First-principles data

MoGaCa2O6 in P2_1/c by r2SCAN+U => magnitude of CQ(Ga) 21.6 MHz, highest nuclear quadrupole resonance frequency of gallium 10.8 MHz, EFG tensor eigenvalue Vzz for Mo 6.91 ×10²¹ V/m², Mo quadrupolar asymmetry parameter ηQ 0.33, magnitude of CQ(Mo) 3.68 MHz, highest nuclear quadrupole resonance frequency of molybdenum 1.08 MHz
Al5Rh2Ba in Immm by r²SCAN => real part of the relative permittivity at 633 nm -6.5, imaginary relative permittivity (2nk) at 633 nm 11